amorphous SiO2 (1.4 free OH nm⁻²), one impact of a neutral 50 eV Ar atom, incident 75° off normal, on a line 1.09 Å from O 0.7 Å below the top and 0.87 Å from Si 1.7 Å below the top, slab at 0 K by RPBE on r2SCAN geometries (remark: not checked against measurements; one trajectory, not a mean; a learned potential made the glass) -> ΔE from the pre-impact slab and free projectile to the relaxed slab and everything that left it, at rest 2.33 eV
β-Si3N4(0001) (NH2: 6.0 nm⁻², NH: 6.0 nm⁻²), band of the antisymmetric Si-C stretch of CH3 bonded to Si (mixed with the rock of CH3 bonded to Si; the lower in wavenumber of 2 such; one mode per cell) at the reacting site after the step N-H* + SiMe3(NMe2) → N-SiMe2(NMe2)* + CH4, in-plane cell area of 1.5 nm² by rev-vdW-DF2 (remark: not checked against measurements; the product may have lower forms) -> I_IR per cell (E ⊥ surface) 0.1 km/mol
BH3 on Cp-precovered Mo(110) (2.3 Cp/nm²), in-plane cell area 1.75 nm² by RPBE//rev-vdW-DF2 (remark: the same calculation in rev-vdW-DF2 missed its lab check on clean surfaces) -> chemisorption or physisorption energy (negative if bound) -2.38 eV
bare cubic TaN(100), distorted, Co atom (bonded to 5 C; one of 2 alike) of intact adsorbed dicobalt hexacarbonyl tert-butylacetylene, coverage 0.65 per nm² by RPBE ΔSCF on r2SCAN+rVV10 geometries (remark: not checked against measurements; the thin slab distorts; the surface is metastable, as it has a lower form; a lower magnetic state wasn't used; partly dissociated, with a bond stretched by over 18%; the slab is probably too thin, so it may be 0.4 eV off; less sure for a transition metal in a compound) -> core-level Co 2p3/2 binding-energy shift (relative to Co bonded to 5 C and Co in gaseous CCTBA, after adding the adsorbate-free surface's work function) -3.63 eV
gaseous Sc(OEt)3, name: triethoxoscandium by G0W0@ωB97X-D3(BJ)//ωB97X-D3(BJ) (remark: not checked against measurements) -> binding energy of occupied level 1 counted down from the HOMO, degenerate levels counted once 9.5 eV, binding energy of occupied level 2 counted down from the HOMO, degenerate levels counted once 9.9 eV, binding energy of occupied level 3 counted down from the HOMO, degenerate levels counted once 10.2 eV, binding energy of occupied level 4 counted down from the HOMO, degenerate levels counted once 13.1 eV, binding energy of occupied level 5 counted down from the HOMO, degenerate levels counted once 13.4 eV, binding energy of occupied level 6 counted down from the HOMO, degenerate levels counted once 14.0 eV
bare ZrN(100), ordered monolayer of the amine C6H7N (R-NH2 → RNH2*, R = phenyl) by r2SCAN+rVV10 on rev-vdW-DF2 geometries (remark: not checked against measurements; a small difference, which magnifies errors) -> energy change per molecule added on taking the packing density from 3.18 to 3.82 per nm² (negative if energy is released) -1.2 eV, energy change per molecule added on taking the packing density from 3.82 to 4.77 per nm² (negative if energy is released) -0.4 eV
bixbyite In2O3, Ti_In-Zn_In complex, charge +1, spin 1/2, on the In site with 6 O at a mean 2.19 Å and the In site with 6 O at a mean 2.19 Å, about C1 symmetry, nucleus: In with 6 O at 2.12 to 2.29 Å, 4.79 Å from the atom with the most spin by r2SCAN on HSE06 geometries (remark: a lower, rearranged state exists; the isotropic part lacks core polarization) -> indium-115 isotropic HFC constant -64.1 MHz, ¹¹⁵In dipolar hyperfine coupling T (A∥ = A_iso + 2T) 2.12 MHz
bare anatase TiO2(101), C atom (bonded to 2 O and C) of intact adsorbed CF3COOH, coverage 0.86 per nm² by r2SCAN on r2SCAN+rVV10 geometries -> ground-state partial charge on C from Bader analysis 1.77 e
rock-salt MgO, B_Mg-Ti_Mg complex, charge -1, spin 1, about Cs symmetry, nucleus: Ti with 6 O at 2.08 to 2.28 Å and 1 B at 2.17 Å, part of the defect and with the most spin by r2SCAN on HSE06 geometries -> Voronoi spin population of the atom 1.219 electrons
TiSi2 (titanium silicide) in No. 63, isolated 1.07 nm thick (001) slab, 6-layer slab by DFT (r2SCAN) (remark: not checked against measurements) -> per-atom excess energy E_exc vs. bulk (0 K) 0.276 eV atom⁻¹, excess energy normalized by the nominal surface area at 0 K 1.67 J/m²
bare GaN(10-10), ordered monolayer of the thiol C10H5F17S (R-SH → RS* + H*, R = 1H,1H,2H,2H-perfluorodecyl, H* on a surface anion), 3.04 molecules per nm², 1 per cell by optB88-vdW on rev-vdW-DF2 geometries (remark: this kind of calculation missed its lab check; such changes were mostly too negative) -> coating-induced work function change Δφ from the vacuum level shift under flat-band conditions 0.18 eV
an antiparallel bilayer of H-WTe2 on ZrS2 in AbC CbC stacking, sites lettered from the bottom, anions in capitals, strained to a common lattice by HSE06-D3(BJ) on r2SCAN+rVV10 geometries (remark: not checked against measurements) -> electrostatic potential difference (vacuum above minus vacuum below) 231.1 mV
cleavage of the Si–O bond by H3PO4 in water for the Si(OH)F2-OSiH3 cluster model of SiO2, associative pathway, 4 additional explicit waters, etchant concentration 1 mol/L by ωB97M-V/C-PCM//B3LYP-D4 (remark: this method missed its lab check) -> Gibbs energy of activation at 25 °C taken as the largest increase from the reactants or any preceding minimum 49.6 kJ mol⁻¹, log10 of the pseudo-first-order Eyring rate constant per bond in s⁻¹ at 25 °C and 1 mol/L etchant 4.1
Al vacancy near the heterointerface of Al0.5Ga0.5N grown pseudomorphically on GaN(0001), interface 1 (Ga-polar (0001) GaN vs Al0.5Ga0.5N), 4.1 Å into Al0.5Ga0.5N, 4 N nearest neighbours by HISS (remark: one site in one model; shallow levels aren't counted; the defect moves or rebonds away from this site; a broken-symmetry spin state) -> equilibrium trap charge state with the Fermi level at E_v of GaN 4 e, q(E_F = E_CBM), GaN -3 e
HfZrO4 (hafnium zirconium oxide) in No. 7, La_Hf-La_Zr complex, polar orthorhombic phase, Hf and Zr in alternate (001) planes, charge -1, spin 1/2, about C1 symmetry, nucleus: Zr with 7 O at 2.03 to 2.26 Å, 2.26 Å from the atom with the most spin by PBEsol on HSE06 geometries (remark: this charge is never the stable one; the defect's images may have set the spin's place) -> ⁹¹Zr nuclear quadrupole coupling constant (NQCC) -32.2 MHz, Voronoi spin population of the atom -0.004 electrons
gaseous W(OH)(SH)Cl4 by ωB97X-D3(BJ) -> net dipole moment 2.09 D